r2SCAN predicts that Ge3Te4 (space group R-3m) has a net magnetic moment μ of 0.00 μB/atom.
r²SCAN+rVV10 gives a BaBr4(02-1) slab (space group P-1) a surface energy per unit area of 0.22 J m-2.
r²SCAN+rVV10 predicts that N8O16PtAs7F48 (space group P-1) (remark: the magnetic order is undecided) has a net magnetic moment μ of 0.01 μB/atom.
r²SCAN+rVV10 gives MnCu4Se4 (space group I-42m) a ρ_calc of 6.05 g/cc, an E_compound − E_competing phases of 31 meV atom⁻¹, a cohesive energy of 3.74 eV per atom and a density of states at the Fermi level of 0.47 per eV per atom.
r2SCAN predicts that the neutral V(Bi) defect in Bi3Pd2Sr3 (space group Cmcm) has a change in net magnetic moment per vacancy of 0.00 Bohr magnetons.
r²SCAN+rVV10 predicts that Mg4Hg11CrS16 (space group I-42m) (remark: the magnetic order is undecided) has a maximum local magnetic moment of 3.29 Bohr magnetons, a μ_0M_s of 0.06 T and a FM stabilisation energy against the most favourable competing order of 0.0 meV per magnetic atom.
r2SCAN predicts that Cu7AsS6 (space group P2_13) has a CB to CB+1 separation ΔE at the CBM k-point of 1.41 eV, a smallest separation ΔE_min to the next band for near-edge hole states of 0.00 eV, a hole effective mass in the lightest direction of 6.34 m_e, a hole effective mass in the heaviest direction of 6.34 m_e, an absolute VBM offset between spin channels of 0.00 eV and an energy separation to the next band at the valence band maximum of 0.02 eV.
the study of adsorption in HSE06+D4 (starting from r²SCAN+rVV10's structures) gives an Ag3AsSe4(010) slab (space group Pmn2_1) an energy of adsorption of oxygen from D4-corrected HSE06 of 2.53 eV, an energy of adsorption of sulfur from D4-corrected HSE06 of 0.84 eV and an oxygen adsorption energy minus sulfur adsorption energy using HSE06 with the D4 dispersion correction of 1.688 eV.
r2SCAN predicts that a Pd7ScSi2(114) slab (space group I4/mmm) has a surface energy per unit area of 1.64 J m-2.
r2SCAN gives a delafossite CuPrO2(01-12) slab (remark: 4f levels left out) an ionization potential (IP) of 4.31 eV.
r2SCAN gives Ga4Ti2Y (space group I4/mmm) a shear modulus G of 62 GPa and an elastic modulus of 155 GPa.
a search for surface states (r²SCAN) predicts that CaSnO3 (space group Pnma) (remark: may differ on a face or cut of like energy) has a theoretical intrusion of empty surface bands into the bulk gap of 1.01 eV, a theoretical extent of occupied surface states into the band gap of 0.33 eV and a theoretical energy range of the band gap covered by surface states of 1.34 eV.
r2SCAN gives AuSbO3 (space group C2/m) (remark: with spin-orbit coupling) an E_compound − E_competing phases of 54 meV atom⁻¹.
r2SCAN predicts that Zr7O11N2 (space group P1) has a theoretical minimum vertical gap between the valence and conduction bands of 3.68 eV.
r2SCAN predicts that TaNpO4 (space group C2/c) has a net magnetic moment μ of 0.00 μB/atom.
r2SCAN predicts that Ta2ThO7 (space group C2/m) has a shear modulus G of 59 GPa and an elastic modulus of 161 GPa.
r2SCAN gives Al24FeB7N32 (space group P1) a ΔEf of -1.33 eV per atom.
r²SCAN+U predicts that Zn8Fe4SbO4(PO4)7 (space group P1) (remark: the magnetic order is undecided) has a net magnetic moment μ of 0.31 μB/atom.
HSE06 gives SrN3Cl (space group P2_1/m) a theoretical band gap of 5.59 eV.
r2SCAN predicts that Gd2Cu2Tl (space group Cmmm) has a net magnetic moment μ of 3.03 μB/atom.
r2SCAN gives the neutral V(O) defect in LiNbO3-type MgGeO3 a change in net magnetic moment per vacancy of 0.00 Bohr magnetons.
r²SCAN+U gives VAcO3 (space group Imma) a net magnetic moment μ of 0.00 μB/atom.
r²SCAN+rVV10 gives a Mg2TeO5(010) slab (space group Cmcm) a surface energy per unit area of 1.04 J m-2.
band alignment (HSE06, as a correction to r²SCAN) predicts that a SnTi3O8(100) slab (space group Cmmm) (against: GaAs) (remark: about 0.5 eV less on a face of like energy) has a conduction-band discontinuity ΔEC with respect to GaAs (HSE06 hybrid functional) of -0.77 eV and a HSE06 limiting barrier height from GaAs at the most stable surface of -0.77 eV.
HSE06 with spin-orbit coupling where it matters, over all directions gives orthorhombic perovskite LuNdO3 (remark: without spin-orbit coupling) an electron band mass of 0.51 m_e.
HSE06 gives ZrAsTe (space group Immm) a volume per atom of 23.6 A^3/atom.
r2SCAN predicts that a luzonite-type Ga3InP4(210) slab (remark: may be polar) has a surface energy per unit area of 1.08 J m-2.
Experiment gives V (bcc, Im-3m) a mean surface energy of 2.5 J/m². r²SCAN+rVV10 predicts that a V(211) slab (space group Pm-3n) has a surface energy per unit area of 3.02 J m-2.
r²SCAN+rVV10 predicts that BaAs2P (space group C2/m) has a shear modulus G of 26 GPa and an elastic modulus of 65 GPa.
r2SCAN predicts that Hf2CN (space group R-3m) has a γ (most stable face and termination, N-rich limit) of 1.77 J m-2 and a work function Φ for the most stable facet and termination at the N-rich limit of 2.68 eV.
r²SCAN+rVV10 predicts that Te3SeO8 (space group P-1) has a position of the hole polaron level relative to the valence band edge of 1.45 eV and a self-trapping energy of the hole polaron of 0.547 eV.
r2SCAN gives a Pt4Ni3W2(310) slab (space group C2/m) (remark: on (310), S nearest to W, H to Ni) a r²SCAN barrier height ΔE‡ for dissociating adsorbed H2S of 0.11 eV and a r2SCAN transition-state energy for H2S dissociation of -0.898 eV.